Simulation summary

Calculations on PtHfSi in F-43m (in the TiPtSi lattice) with GGA-PBEsol yield a lowest ω_opt(Γ) (< 0 if imaginary) of 221.0 cm⁻¹, an ε_∞ (isotropic average) of 14.54, a directionally averaged long-wavelength refractive index of 3.813 and a double refraction (n_e − n_o) of 0.000.
Calculations on wurtzite GaSb ((0001) in-plane biaxial strain of -1%) with GGA-PBEsol yield a lowest ω_opt(Γ) (< 0 if imaginary) of 37.25 cm⁻¹.